crystal  system  method  remark  average H–O ICOHP of added H bonded to 1 O [eV]  mean ICOBI per H–O bond, added H with 1 O neighbours
(11̄02)-oriented α-Al₂O₃ with 4.1 HF/nm² adsorbed on a previously adsorbate-free surface  surface unit cell of 1.22 nm²  r2SCAN+rVV10  from a provisional projection  -9.06  0.72
surface obtained by adsorbing 7.0 HCl per nm² on the bare (001) face of anatase TiO₂  surface unit cell of 1.28 nm²  r2SCAN+rVV10  a rebuilt layer, which a real surface needn't reach; from a provisional projection; the starting surface has a lower form  -8.91  0.72
initially clean monoclinic WO₃(001) with 0.9 HBr per nm² adsorbed  surface unit cell of 1.08 nm²  r2SCAN+rVV10  from a provisional projection  -8.06  0.62
reconstructed hydroxylated tetragonal SrTiO₃(001), SrO-terminated, with OH bridging two Sr and lattice OH, after adsorbing 1.7 HCl per nm²  surface unit cell of 1.21 nm²  r2SCAN+rVV10  a rebuilt layer, which a real surface needn't reach; from a provisional projection  -8.81  0.69